1. copper zinc germanium selenide (I-4, No. 82): HSE06+D3 net magnetic moment 0.00 μB per atom
2. Cu₃Si₂Sr (C2/m, No. 12): r2SCAN meta-GGA net magnetic moment 0.00 μB per atom